Calculated properties

crystal; space group; case; experiment; method; remark; result
CrTi2CN2; Immm; -; -; MS-B86bl; -; "electronic density of states near the Fermi level (within about 0.2 eV) 0.216 states/eV per atom; spin polarisation of the electronic states near the Fermi level -37.65 %; maximum site-projected spin moment 2.409 Bohr magnetons"
La2Ru2Ir2AsP3; C2; -; -; DFT (r2SCAN); -; formation energy per atom -1.06 eV/atom
Fe4CoGe2; R-3m; neutral Co-on-Fe antisite (next to 3 Co, 7 Fe and 4 Ge), 28-atom cell; -; hybrid DFT (HSE06); doubtful: the run may have ended in a false, metastable or unconverged electronic or spin state; "electronic density of states near the Fermi level (within about 0.4 eV) 0.304 states/eV per atom; spin polarisation of the electronic states near the Fermi level -32.37 %; net spin magnetic moment per cell 49.36 Bohr magnetons"
NaMnBi; P4/nmm; Sn substituting for Bi, 1 in 8; -; DFT (r2SCAN); doubtful; "net spin magnetic moment per cell 0.009 Bohr magnetons; maximum site-projected spin moment 4.362 Bohr magnetons"
ZrP2O6F2; P-3m1; 2D sheet, N = 2 layers; -; DFT-PBEsol; -; CBM depth below vacuum 3.71 eV
VHf2Te6; C2/m; 2D sheet, N = 2 layers; -; DFT (r2SCAN); -; vacuum work function 5.31 eV
FeTi5N6; C2/m; -; -; DFT (r2SCAN); not the ground state; volume per atom 9.5 Å3/atom
Ru2TaGe; -; film with its surfaces parallel to the (100) planes, about 8 Å thick, orientation given in the ordered crystal's axes, with osmium in place of the outermost ruthenium; -; hybrid DFT (HSE06); -; theoretical band gap Eg 0.00 eV
Cs2CuAuBr6; I4/mmm; (100) surface, 3.8 Å film; -; DFT (r2SCAN); -; surface energy per unit area 0.16 J/m^2
Mg2GeSe4; I-42m; -; Mg2GeSe4 (orthorhombic, Pnma): band gap 2.02 eV (single crystal); WC; -; theoretical band gap Eg 2.06 eV
CoLa2Ba2Te2O12; R-3; neutral O vacancy (next to 1 Te), simulation box of 38 atoms; -; r2SCAN+rVV10; -; "net spin magnetic moment per cell 6 Bohr magnetons; maximum site-projected spin moment 2.632 Bohr magnetons"
ordered MoSe0.5Te1.5; Cm; 2D sheet, N = 3 layers; -; rVV10; doubtful; reciprocal of the direction-averaged inverse hole effective mass 2.061 m0